Compound, Symmetry, System, Functional, Remark, Result
Ge4 S1 Se1 Sn4 Te6, Pm, "(001)-plane biaxial strain: +2%, cell clamped out of plane", PET-OMAD-S (machine-learned potential), -, E_strain 6.331 meV atom⁻¹; average of the two in-plane principal stresses (tension taken as positive) 1.800 GPa
W3Pd2 intermetallic, I4/mmm, ε_biax = +3% in the (110) plane, HSE06 hybrid DFT, doubtful, E_strain 10.83 meV atom⁻¹
antipolar orthorhombic hafnium dioxide, -, +2% strain applied along the [100] axis, r2SCAN meta-GGA, doubtful, E_strain 4.625 meV atom⁻¹
Ta3W2Mo3 intermetallic, Imm2, "(010)-plane biaxial strain: +1%, cell clamped out of plane", EAM (force field), -, E_strain 5.618 meV atom⁻¹; average of the two in-plane principal stresses (tension taken as positive) 5.325 GPa
indium gallium thallium selenide (InGa3Tl4Se8), P3m1, ε_biax = -0.5% in the (0001) plane, rev-vdW-DF2, -, E_strain 0.371 meV atom⁻¹; average of the two in-plane principal stresses (tension taken as positive) -0.359 GPa
TiPt3Al5, Imm2, +2% uniaxial strain along [100], PET-OMAD-S (machine-learned potential), -, "E_strain 2.349 meV atom⁻¹; uniaxial stress (+ tensile, − compressive) 2.300 GPa"
TiCo6Al6 intermetallic, Immm, "(001)-plane biaxial strain: +2%, cell clamped out of plane", SevenNet-l3i5 (machine-learned potential), -, E_strain 10.66 meV atom⁻¹; average of the two in-plane principal stresses (tension taken as positive) 6.311 GPa
Cs2Te3, Cmc21, -1% uniaxial strain along [100], MACE-MPA-0 (machine-learned potential), -, "E_strain 0.176 meV atom⁻¹; uniaxial stress (+ tensile, − compressive) -0.108 GPa"